DFT results

At the r2SCAN + spin-orbit coupling level, CsHg₄I (F-43m) shows a valence spin splitting of 260 meV and a conduction spin splitting of 0.00 meV. At the r2SCAN+rVV10 level, CaInBi₂ (P4/mmm) shows a permittivity at 633 nm (ε1) of -17 and a permittivity at 633 nm (ε2) of 14. At the r2SCAN+U level, Li₂NiNpO₆ (P1) shows a magnetisation of 0.11 T. At the r2SCAN level, PrCo₂Ge₂ (I4/mmm) shows a states at the Fermi level per eV per atom of its element (Pr 5d) of 0.59, a states at the Fermi level per eV per atom of its element (Co 3d) of 0.76, a states at the Fermi level per eV per atom of its element (Ge 4s) of 0.027 and a states at the Fermi level per eV per atom of its element (Ge 4p) of 0.23.